DFT results

r²SCAN gives Pt2Au4Al in I4/mmm an RMS Fermi velocity vF,rms of 12.21 10⁵ m/s, a plasma frequency along the a axis of 7.42 eV, an unscreened plasma frequency along b of 7.42 eV and a c-axis plasma frequency of 8.22 eV. r²SCAN gives Na2BiSbS4 in P21/m an E_f of -0.82 eV per atom. Boltzmann equation in the hybrid HSE06 gives CuAu-ordered CuInS2 in P-4m2 (temperature: 300) an orientationally averaged κph at T = 300 K from the BTE with HSE06 force constants of 9.62 W/mK, a lattice thermal conductivity along the least conductive direction at 300 K (BTE, HSE06) of 9.11 W/mK, a lattice thermal conductivity anisotropy ratio κ_max/κ_min at 300 K (BTE, HSE06) of 1.08, a mean phonon Γ/ω (HSE06, 300 K) of 2.2 % and a κC/(κP + κC) at 300 K (phonon BTE, HSE06) of 0.73 %. In the lab, CuInS2 (chalcopyrite, I-42d) shows a thermal conductivity of 0.037 W/(cm K). r²SCAN predicts that BaMg2WN4 in I-42m has a mass density of 5.98 g/cm^3, an energy above the lowest-energy combination of other phases of 99 meV per atom and a cohesive energy Ec of 5.07 eV per atom. Boltzmann equation in PET-OMat, on a structure that the potential relaxed and DFT didn't gives beryllium chromite in Fd-3m (temperature: 300) (remark: without scattering by spins) a BTE-calculated LTC along the b axis at 300 K using a machine-learning force field (MLFF) of 29.55 W/mK and a c-axis κ_lat at 300 K from Boltzmann transport with a machine-learned force field of 29.55 W/mK. r²SCAN predicts that NaGaTe2 in Cmc21 has a bulk modulus K of 24 GPa. r²SCAN gives Hf2O in Pnnm a total magnetic moment per atom of 0.00 μ_B/atom. PBEsol gives LiBeSi in P63/mmc a G-modulus of 49 GPa and an elastic modulus of 118 GPa. r2SCAN+rVV10 predicts that ordered Ga2Te1.75Se1.25 in Pm has a mass density of 5.01 g/cm^3, an energy above the lowest-energy combination of other phases of 18 meV per atom and a cohesive energy Ec of 3.26 eV per atom. r²SCAN predicts that Sr3Ir2O8 in P-6 has a mass density of 6.99 g/cm^3, an energy above the lowest-energy combination of other phases of 17 meV per atom and a cohesive energy Ec of 5.23 eV per atom. PBEsol predicts that Y3NS in C2/m has a mass density of 5.05 g/cm^3, an energy above the lowest-energy combination of other phases of 36 meV per atom and a density of states at the Fermi level of 0.43 per eV per atom. r²SCAN gives the (001) surface of tetragonal WSi2 in I4/mmm a surface energy γ of 2.68 J/m^2.